Computed values

crystal	space group	case	functional	calculated min. direct gap [eV]
ThS2 (thorium sulfide)	Fm-3m, no. 225	(110) slab, 11.7 Å film	HSE06	2.612